DFT results

Task: estimate the WC result for FeCoNi6 [P4/mmm].
Answer: average DOS within approximately ±0.2 eV of the Fermi level 1.263 states/eV per atom, degree of spin polarisation around EF -75.51 % and highest spin magnetic moment among all atomic sites 2.808 Bohr magnetons